First-principles data

DD-RSH-CAM gives Bi2Se2ICl [P3m1] a calculated band gap Eg of 1.53 eV.